At the G0W0@ωB97X-D3(BJ)//ωB97X-D3(BJ) level, gaseous ScCl2(OEt) (name: dichloro(ethoxo)scandium) (remark: not checked against measurements) shows a vertical ionization energy from occupied level 13 (counted from the HOMO, degenerate levels as one) of 24.4 eV, a vertical ionization energy from occupied level 14 (counted from the HOMO, degenerate levels as one) of 30.6 eV and a vertical ionization energy from occupied level 15 (counted from the HOMO, degenerate levels as one) of 39.9 eV. At the PBEsol + defect scattering theory level, one added atom of titanium in Ti₅Si₃ (P6₃/mcm) (having taken the site of one Si, which it pushed off) (remark: not checked against measurements; only the initial slope, as a whole at.% may add far less; less reliable, as a host atom has left its site) shows an average residual resistivity per at.% over crystal directions, dilute limit of 116 μΩ cm per at.%. According to HISS, a V_O defect in the vicinity of the interface between Al₂O₃ and the In-terminated (001) surface of InP (1.1 Å into the amorphous Al2O3 from interface 1, the upper cation-terminated (001) face of InP against Al2O3, at a site bonded to 2 Al + 1 In) (remark: one site in one model; a lower structure may be missing; the same calculation in HSE06 missed its lab check) has an effective electron correlation energy, U_eff, of the defect in charge state +1 of 0.28 eV. At the LAK on r2SCAN geometries level, InP (F-43m) with N on 6.25% of the P sites (1.2×10²¹ cm⁻³) (periodic array of neutral dopants, at the undoped r2SCAN+rVV10 lattice, no spin-orbit coupling) (remark: not checked against measurements) shows a ratio of free-carrier concentration in the host bands to dopant concentration of 0.00.